DFT results

According to PET-OMAD-S (machine-learned potential), Ga₃Al₂As₄Sb (space group R3m, No. 160) has a minimum optical phonon frequency ω_min at the Γ point (imaginary modes negative) of 37.10 cm⁻¹.
At the HSE06 level, Cu₂GaAlSeS₃ (space group P1, No. 1) shows a mean S–neighbor distance (4 nearest neighbors) of 2.307 angstrom.
According to HSE06, In₃Ga₃Sb₂As₄ (space group Cm, No. 8) has an electron effective mass m* of 0.03 m_0.
According to r2SCAN+SOC, L12 CrPd₃ (space group Pm-3m, No. 221) (remark: not the ground state) has a density of states within about 0.2 eV of the Fermi energy of 1.399 states/eV per atom, a highest spin magnetic moment among all atomic sites of 3.459 μ_B and a highest atom-resolved orbital moment m_L in absolute value of 0.039 μ_B.